First-principles data

compound & system & method & remark & result \\
\hline
AlMe2Cl adsorbed on TiN(111), with a full layer of NH in the places of the next N & 1.08 intact molecules per nm² & r²SCAN+rVV10 & an idealized termination; a bond of the surface opens & shortest bond from adsorbate Al to surface N 1.93 Å; shortest hydrogen bond (N-H···Cl, from the surface's H to the acceptor) 2.21 Å; largest change in Al-Cl bond length on adsorption 0.143 Å; largest change in Al-C bond length on adsorption 0.053 Å \\
AlMe3 adsorbed on bare β-Si3N4(10-10) & coverage 0.76 per nm², reacted: split into AlCH3 (on N) and 2 × CH3 (on Si), 2 Al-C bonds opened & r²SCAN+rVV10 & - & shortest bond from adsorbate Al to surface N 1.84 Å; shortest bond from adsorbate C to surface Si 1.84 Å \\